Simulation summary

orthorhombic Zn₄IrNiLa₂ [Amm2] by r2SCAN -> L* value 78, a* coordinate in CIELAB color space -2, CIELAB b* 0.00, CIELAB chroma C* 2
cubic ordered RuGa₀.₅Al₀.₅ [Fm3̄m] by r2SCAN -> 11 component of the elastic stiffness tensor in Voigt notation 340 GPa, 12 component of the elastic stiffness tensor in Voigt notation 169 GPa, 44 component of the elastic stiffness tensor in Voigt notation 134 GPa